Calculated properties

Crystal & Symmetry & Functional & Result \\
\hline
monoclinic K$_2$ErPuTe$_4$ & #10 & r2SCAN+rVV10 & sizes of spin moments without 4f moments (with spin-orbit coupling, Pu) 4.79 μB \\
tetragonal Pr$_5$Sn$_3$ & #140 & DFT-r2SCAN & sizes of spin moments without 4f moments (with spin-orbit coupling, Pr) 0.33 μB; net spin moment without 4f moments (with spin-orbit coupling) 3.47 μB per formula unit \\